DFT results

compound, space group, case, theory, remark, result
Ta2Co6B, Fm-3m, "(111) surface, 16.9 Å film", r2SCAN, doubtful, work function 5.27 eV
Sc4PdNi2Zn, "R-3m, no. 166", -, r2SCAN+rVV10, -, density of states within about 0.4 eV of the Fermi level 0.678 states/eV per atom
NiGe4, "P4/nbm, no. 125", "(001) slab, thickness t = 10.4 Å", N12, -, density of states within about 0.2 eV of the Fermi level 0.365 states/eV per atom
Hf2Ti5N7, "R-3m, no. 166", "O-on-N substitution (site 1 of 4), O doping level: 3.57%", r2SCAN, -, density of states within about 0.4 eV of the Fermi level 0.379 states/eV per atom
ZnCd3Se4, Amm2, -, Stillinger-Weber (force field), -, volume 28.9 Å³/atom
HfAu5, C2/m, "(100) surface, 4.4 Å film", MACE-MPA-0 (machine-learned potential), -, surface energy 0.88 J/m2
Pb4SnS4Se, "Imm2, no. 44", "(010) slab, thickness t = 5.9 Å", PET-OMat-S (machine-learned potential), -, surface energy 0.07 J/m2
YPtAg2, "I4/mmm, no. 139", "In-on-Ag substitution, substituted fraction x = 1/18", PBEsol, -, density of states within about 0.4 eV of the Fermi level 0.311 states/eV per atom
Ba4Ca8AlPb3, "Cm, no. 8", -, PBEsol, -, density of states within about 0.4 eV of the Fermi level 0.808 states/eV per atom; energy of mixing from BaCa2Al and BaCa2Pb in the Cmcm structure 1.511 meV/atom
Mo3Ir2Cu3, R32, "neutral Cu vacancy, 32-atom cell", SOGGA, -, density of states within about 0.4 eV of the Fermi level 0.700 states/eV per atom
stannite-type Cu2ZnSnS4, -, "Hg-on-Zn substitution, substituted fraction x = 1/4", PET-MAD-S 1.6 (machine-learned potential), -, substitution energy 1.64 eV
SnTe, "Pnma, no. 62", "Pb-on-Sn substitution, substituted fraction x = 1/16", PET-MAD-S 1.6 (machine-learned potential), doubtful: it includes the strain energy of another functional's geometry, substitution energy -0.41 eV
W3CrB4, "P1, no. 1", "C-on-B substitution (site 4 of 4), substituted fraction x = 1/16", HSE06, doubtful: the cell isn't fully relaxed, density of states within about 0.4 eV of the Fermi level 0.296 states/eV per atom
MoRu4Al3, "P4/mmm, no. 123", "neutral Al monovacancy (site 1 of 3), 32-atom simulation cell", HSE06, -, density of states within about 0.4 eV of the Fermi level 0.364 states/eV per atom
Ta2WMn, Pmma, -, MACE-MPA-0 (machine-learned potential), -, formation energy -0.17 eV/atom
Y8CSe3S4, "R-3m, no. 166", -, MS-B86bl, -, density of states within about 0.4 eV of the Fermi level 0.338 states/eV per atom
Y6RhTe2, P31m, "neutral Y-on-Te antisite, 27-atom cell", r2SCAN, -, density of states within about 0.4 eV of the Fermi level 0.904 states/eV per atom
Al2BAs3, "I-4m2, no. 119", "neutral B monovacancy, 30-atom supercell, referenced to the pure elements", r2SCAN, -, formation energy 1.41 eV
ScSbSe2Te, "Cm, no. 8", "two-dimensional crystal, 2 ML", r2SCAN+rVV10, doubtful, electron affinity 4.54 eV
NiAgAl3, P3m1, "neutral Ag-on-Ni antisite, 45-atom cell", r2SCAN+rVV10, -, density of states within about 0.4 eV of the Fermi level 0.212 states/eV per atom
Ba6NiAu, "P-31c, no. 163", "(10-10) slab, thickness t = 13.3 Å", r2SCAN, -, mean distance to the nearest neighbour 3.109 Å; distance between the film's outermost nuclei 11.28 Å; shortest distance between two atoms 2.973 Å
CsRbAg2HfSe4, P2, -, DD-r2SCANH, -, calculated widest gap near the Fermi level 3.430 eV; calculated gap between filled and empty levels 3.430 eV
Zr5GeN8, "I-4, no. 82", -, WC, doubtful: it includes the strain energy of another functional's geometry, energy of mixing from Zr3N4 and Ge3N4 in the I-43d structure 160.0 meV/atom
BaCu2In, "R-3m, no. 166", "(11-20) slab, thickness t = 9.0 Å", r2SCAN, -, surface energy 0.80 J/m2
Ni3AuC, "Pm-3m, no. 221", "neutral Ni on the C site, 35-atom simulation cell", PBEsol, -, density of states within about 0.4 eV of the Fermi level 0.811 states/eV per atom; net spin moment of the cell 0.000 μB; largest spin moment on one atom 0.000 μB
MAX-phase Nb2GaC, -, "Sn-on-Ga substitution, substituted fraction x = 1/8", r2SCAN, -, substitution energy 0.48 eV
Nb4Co4SiGe3, P-43m, -, revTPSS, -, energy of mixing from NbCoGe and NbCoSi in the F-43m structure 0.337 meV/atom
Ba2LiAg3In2Ge2, "Pmm2, no. 25", -, r2SCAN, -, formation energy -0.34 eV/atom
Y5AgIn4, P4/mmm, "(101) surface, 10.5 Å film", r2SCAN+SOC, -, work function 3.73 eV
ZrPd5Zn4, "P4/mmm, no. 123", "(101) slab, thickness t = 11.8 Å", HSE06, doubtful, density of states within about 0.2 eV of the Fermi level 0.332 states/eV per atom
MgPdF6, R-3, -, HSE06, doubtful: it includes the strain energy of another functional's geometry, formation energy -2.23 eV/atom
GaAl5As3Sb3, "Pm, no. 6", "neutral Sb on the Ga site, 48-atom simulation cell", HSE06, -, calculated widest gap near the Fermi level 0.464 eV; calculated gap between filled and empty levels 0.404 eV